cubic IrNaCs₂F₆ (#225) / GGA-PBEsol / atomic volume 16.6 Å3/atom
NbSe (P63/mmc), on the lattice of NbS / PET-MAD-S 1.6 (machine-learned potential) (remark: without LO-TO splitting) / ω_max(Γ) 302 cm^-1
orthorhombic Ba₂Br₅ (#72) / SOGGA / atomic volume 30.8 Å3/atom
Sc9NiPd2 (Immm) / r2SCAN+rVV10 / formation energy per atom -0.38 eV atom⁻¹
tetragonal RuNi₂Co (#139) / r²SCAN / average DOS within approximately ±0.4 eV of the Fermi level 1.599 states/eV per atom / highest zone-center phonon frequency of the computed cell 275.3 cm^-1
rhombohedral Al₃Sc₄N₇ (#166) / PET-OMat-S (machine-learned potential) / min. optical phonon freq. at Γ (imag. as negative) 103.7 cm^-1 / mean κ_lat (T = 300 K) 11.66 W/mK / lattice thermal conductivity κ⊥ (normal to c) at 300 K 12.67 W/mK / c-axis lattice thermal conductivity at 300 K 9.649 W/mK / average lattice thermal conductivity of the isotopically pure crystal at 300 K 11.66 W/mK
cubic TlVF₃ (#221) / r²SCAN / largest local magnetic moment (spin contribution) 2.419 μ_B
CsRbS (P63/mmc) / PET-OMAD-S (machine-learned potential) / formation energy per atom -1.01 eV atom⁻¹
monoclinic In₂Sc₂YN₅ (#8) / rMS-RPBEl / hole eff. mass (directional harmonic avg.) 0.686 mₑ
monoclinic Ga₄Au₄Sc₂YLa (#12) / HSE / calculated band gap Eg 0.00 eV
orthorhombic ZnCd₂S₃ (#36) / r²SCAN / min. optical phonon freq. at Γ (imag. as negative) 36.98 cm^-1 / mean κ_lat (T = 300 K) 7.528 W/mK / average lattice thermal conductivity of the isotopically pure crystal at 300 K 7.814 W/mK
SnGe9 (I-4m2) / optPBE-vdW / atomic volume 25.3 Å3/atom
Cs3RbAu2P2 (Pm), -1.5% biaxial strain in the (001) plane / r²SCAN / min. optical phonon freq. at Γ (imag. as negative) 35.39 cm^-1
cubic YKFr₂Br₆ (#225) / r²SCAN / mean electronic dielectric constant ε∞ 2.783 / direction-averaged n(0) 1.668 / ne − no 0.000
cubic AlAgC₄N₄ (#215) / HSE / calculated band gap Eg 5.50 eV
monoclinic Au₂Ba₄AsP (#10) / r2SCAN+D3(BJ)-ATM (remark: doubtful) / hole eff. mass (directional harmonic avg.) 1.029 mₑ
trigonal RhSrLiF₆ (#149) / r²SCAN / min. optical phonon freq. at Γ (imag. as negative) 93.98 cm^-1 / mean electronic dielectric constant ε∞ 2.363 / direction-averaged n(0) 1.537 / ne − no -0.011
trigonal Al₅GaAs₅Sb (#156) / DFT-LDA / formation energy per atom -0.40 eV atom⁻¹
Be4HgS5 (R3m) / GGA-PBEsol / hole eff. mass (directional harmonic avg.) 0.697 mₑ / shear modulus (VRH average) 47.72 GPa / isotropic Young's modulus in the Voigt–Reuss–Hill (VRH) scheme 120.7 GPa / second-order elastic constant C11 146.6 GPa / second-order elastic constant C12 47.40 GPa
trigonal Mo₂N (#162) / GGA-PBEsol / min. optical phonon freq. at Γ (imag. as negative) 146.0 cm^-1
trigonal ZrNaRbF₆ (#149) / r²SCAN / atomic volume 19.1 Å3/atom
cubic MgSiO₃ (#221) / MS-PBEl / formation energy per atom -2.33 eV atom⁻¹; vs experiment: MgSiO3 (phase not stated): formation enthalpy = -370.2 kcal/mol (298 K)
trigonal WMoNaCs₃O₈ (#156), +0.5% biaxial strain in the (0001) plane / RS-DDH / calculated band gap Eg 7.92 eV
ScInN2 (P3m1) / PET-OMat-S (machine-learned potential) / atomic volume 15.3 Å3/atom
monoclinic BiRuSe (#14) / HSE / calculated band gap Eg 0.94 eV
tetragonal CdCN₂ (#122), -1.5% biaxial strain in the (100) plane / r²SCAN / strain energy per atom 1.385 meV per atom / ⟨σ∥⟩ (tension positive) -0.855 GPa
rhombohedral Zn₃Hg₂S₂Se₃ (#160) / WC / atomic volume 24.0 Å3/atom
hexagonal FeInO₃, at 3 GPa / DFT-LDA (remark: not the ground state) / magnetic moment per atom 0.51 μB/atom
orthorhombic Fr₂SeS₂ (#36) / PET-MAD-S 1.6+D3(BJ) (machine-learned potential) / aggregate shear-wave velocity VS 1.075 km s⁻¹ / Debye temperature ΘD from the average sound velocity 107.5 K
cubic AuCuY₂ (#225), on the lattice of Y2CuGa / r²SCAN / min. optical phonon freq. at Γ (imag. as negative) 56.38 cm^-1
orthorhombic Ni₂PdPt (#65) / PBEsol+DMFT / long-time d-shell moment in the paramagnet (maximum over sites) 0.444 μ_B / max. instantaneous d moment 1.062 μ_B / quasiparticle mass enhancement 1/Z 1.999
Cs2SrMgBi2 (P-4m2) / AM05 / min. optical phonon freq. at Γ (imag. as negative) 40.09 cm^-1